r²SCAN + T-matrix gives Be_In in bixbyite In2O3 in No. 206 (C2-symmetry indium site, net defect charge -1, beryllium relaxes away from the substitutional position) (remark: not checked against measurements; the defect's scattering is probably a little low; a charged defect's resonance can depend on the cell's size) a lowest-lying phonon scattering resonance frequency, phase-shift derived, sharp or broad of 4.0 THz.
r²SCAN on HSE06 geometries predicts that Zn_Al-Cu_i in alpha-Al2O3 in No. 167 (charge +1, spin 1/2, about C1 symmetry, nucleus: Al with 6 O at 1.83 to 1.97 Å and 1 Cu at 2.28 Å, 2.28 Å from the atom with the most spin) (remark: the isotropic part lacks core polarization) has an isotropic hyperfine parameter a for ²⁷Al of -5.00 MHz and a b(²⁷Al) = (A∥ − A_iso)/2 of 0.83 MHz.
r²SCAN gives Sb_Si-F_i in zinc-blende SiGe in No. 216 (an ordered alloy, charge 0, Cs symmetry, local vibrational mode: the highest of 5 found about its light atoms, mostly of atoms other than the defect's F) (remark: the defect has a further local mode, which wasn't calculated) a harmonic wavenumber ν̃ of 427 cm^-1, a harmonic wavenumber for a supercell of 64 lattice sites with single-k-point sampling of 430 cm^-1 and a harmonic LVM frequency ω with one ³⁰Si instead of ²⁸Si at a distance of 1.84 Å from the defect F atom of 422 cm^-1.
rev-vdW-DF2 predicts that the reaction Zr(CH3O)(MeCp)2(CH3)* → Zr(CH3O)(MeCp)(CH3)* + (MeCp)* on Al-terminated D023-ZrAl3(110) (remark: this method puts whole depositions too far uphill) has a ΔEr (each adsorbed species calculated separately) of -0.72 eV.
HSE06 (partly with r²SCAN force constants) + T-matrix and Boltzmann transport predicts that S on O's site in rutile SnO2 in P42/mnm (neutral, 1e20 defects/cm³) (remark: the same calculation in r2SCAN missed its lab check) has an average phonon-defect scattering rate at 1.5 THz of 0.80 ns⁻¹, an average phonon-defect scattering rate at 2 THz of 3.6 ns⁻¹, an average phonon-defect scattering rate at 3 THz of 71 ns⁻¹, an average phonon-defect scattering rate at 4 THz of 48 ns⁻¹, an average phonon-defect scattering rate at 6 THz of 56 ns⁻¹ and an average phonon-defect scattering rate at 8 THz of 77 ns⁻¹.
DD-PBE0 on HSE06 geometries gives Zr_Y-V_O in C-type Y2O3 (charge 0, spin 1/2, on the Y site with 6 O at a mean 2.28 Å, about C1 symmetry, nucleus: Y with 5 O at 2.22 to 2.35 Å, 3.76 Å from the atom with the most spin) an atomic spin population (Voronoi partitioning) of 0.037 electrons.
r²SCAN on r²SCAN+rVV10 geometries predicts that reacted H2S (split into SH (on La) and H (on O)) on (0001) face of hexagonal-phase La2O3 after hydroxylation, with OH at an areal density of 10.0 nm⁻² (adsorbed at an areal density of 0.83/nm²) (remark: one of several forms of this termination; the surface is metastable, as it has a lower form; other products may be lower) has a vacuum-level shift upon adsorption (vs. the adsorbate-free surface) of 1.34 eV.
harmonic transition-state theory on RPBE//rev-vdW-DF2 predicts that the elementary step Al(hfac)(CH3)* → Al(CH3)* + hfac* on a Rh(100) slab (hfac: hexafluoroacetylacetonate) has a 200 °C forward rate constant, log10(k/s⁻¹) of 3.7, a 300 °C forward rate constant, log10(k/s⁻¹) of 5.4, a 400 °C forward rate constant, log10(k/s⁻¹) of 6.6 and a common logarithm of the rate constant of the back reaction in s⁻¹ per site, at 300 °C and unit coverages of 7.9.
r²SCAN gives an O atom (bonded to 1 In and 3 Zn; 2.88 Å from the defect) at an O vacancy holding two H (charge 0; as two H on metals; the missing O was bonded to 3 In; nearest metals In at 1.9 Å, In at 2.3 Å, In at 2.4 Å, Zn at 3.2 Å and Zn at 3.3 Å) in a-In-Zn-O (cation ratio In:Zn = 1:1) (remark: such values missed their lab check; a learned potential made the glass; includes a lasting rearrangement of the glass) a ¹⁷O quadrupole coupling constant (C_Q) of 1.29 MHz and a η (EFG) of 0.49.
harmonic transition-state theory on RPBE//rev-vdW-DF2 gives the reaction H2O2* → OOH* + H* on Ir(111) precovered with 1.9 (Cp) per nm² (1.61 nm² cell) (remark: the layer has a lower arrangement that the search missed; any barrier to entering the layer is left out) a log10 of the reactive sticking coefficient at 300 °C, neglecting site blocking by the layer of -6.4.
r²SCAN on HSE06 geometries predicts that K_Ga in beta-Ga2O3 in No. 12 (charge +1, spin 3/2, on the Ga site with 4 O at a mean 1.84 Å, about C1 symmetry, nucleus: O with 2 Ga at 1.86 to 1.88 Å and 1 K at 2.31 Å, 3.84 Å from the atom with the most spin) (remark: a lower, rearranged state exists; in a test radical the isotropic part was over 25% off the all-electron value) has an isotropic ¹⁷O HFCC of -31.9 MHz and a ¹⁷O anisotropic hfi parameter (A∥ − a)/2 of -34.3 MHz.
r²SCAN on HSE06 geometries gives Zr_Hf-H_i in monoclinic HfO2 (charge 0, spin 1/2, about C1 symmetry, nucleus: Hf with 7 O at 2.04 to 2.26 Å, 5.67 Å from the atom with the most spin) (remark: this charge is never the stable one) an atomic spin population (Voronoi partitioning) of 0.005 electrons.
LAK on r²SCAN geometries gives an In atom (bonded to 5 O; to 4 O without the defect; 3.22 Å from the defect) at an O vacancy (charge +2; the missing O was bonded to 1 In and 3 Zn; nearest metals Zn at 1.6 Å, Zn at 2.2 Å, Zn at 2.2 Å, In at 3.2 Å and In at 3.3 Å) in a-In-Zn-O (cation ratio In:Zn = 1:2) (remark: such values missed their lab check, which had only other elements; a learned potential made the glass; includes a lasting rearrangement of the glass) a nuclear quadrupole interaction constant C_Q(¹¹⁵In) of 185 MHz.
GGA-PBEsol gives the band of the bend of GeH bonded to three Ge (10 modes per cell) at the reacting site before the step Ge-H* + Hf(NEtMe)4 → Ge-Hf(NEtMe)3* + HNEtMe on H/Ge(100)-(2×1) at 1 ML coverage (one H on each dimerized Ge) (1.3 nm² surface cell) (remark: not checked against measurements) an IR intensity per cell with the field normal to the surface of 1.1 km/mol.
r²SCAN predicts that the Mo-F pair (Mo on Ru's site and F off-centre on a vacant Ru site) in hexagonal Ru in No. 194 (periodic simulation cell of 96 sites) (remark: not checked against measurements; may include binding to the vacancy beside F; the interaction reaches far, so further shells and periodic images may matter; only an order of magnitude, with no vibrational entropy) has an equilibrium log₁₀[c_pair/(c1 c2)] in dilute solution at 100 °C (c1 and c2 for unpaired atoms, all concentrations per host atom) of 6.7 and an equilibrium log₁₀[c_pair/(c1 c2)] in dilute solution at 400 °C (c1 and c2 for unpaired atoms, all concentrations per host atom) of 3.9.
r²SCAN gives a Ga atom (bonded to 5 O; to 4 O without the defect; 3.82 Å from the defect) at an O vacancy (charge +2; the missing O was bonded to 1 Ga and 3 Zn; nearest metals Ga at 2.0 Å, Zn at 2.1 Å, Zn at 2.6 Å, Zn at 2.7 Å and Ga at 3.2 Å) in a-Ga-Zn-O (cation ratio Ga:Zn = 1:5) (remark: such values missed their lab check; a learned potential made the glass) a ⁷¹Ga NMR quadrupolar coupling parameter C_Q of 8.3 MHz and a η (EFG) of 0.54.